Formula  Symmetry  Method  Calculated band gap [eV]
W2SeS3  Pm  hybrid DFT (HSE06)  1.53
TlUO$_2$(HSeO$_3$)(SeO$_3$)  #14  DFT (r2SCAN)  2.42
SnGe$_2$Te$_3$  #164  r2SCAN+rVV10  0.05
NpCoGe$_2$  #63  DFT (r2SCAN)  0.00